| Formula | Space group | Case | Method | Remark | Result |
|---|---|---|---|---|---|
| HfCoGe | P-62c | neutral Co-on-Hf antisite, 36-atom cell | DFT-LDA | - | mean density of states in a window of roughly ±0.4 eV centred on E_F 0.554 states/eV per atom; DOS spin polarization near E_F -4.03 %; net spin magnetisation per cell 1.239 μ_B; largest on-site spin moment 1.086 μ_B |
| omega-WB2 | - | gold dopant on a tungsten site, Au doping level: 6.25% | r2SCAN+SOC | - | mean density of states in a window of roughly ±0.4 eV centred on E_F 0.261 states/eV per atom |
| Mo4As5P | Cm | - | r²SCAN | - | mean density of states in a window of roughly ±0.4 eV centred on E_F 0.261 states/eV per atom; mixing energy relative to Mo2P3 and Mo2As3 in the P-6m2 structure 19.87 meV/atom |
| TiVO3 (titanium vanadium oxide) | R32 | - | MS0 | not the ground state | mean density of states in a window of roughly ±0.4 eV centred on E_F 0.154 states/eV per atom; DOS spin polarization near E_F -56.98 %; largest on-site spin moment 2.110 μ_B |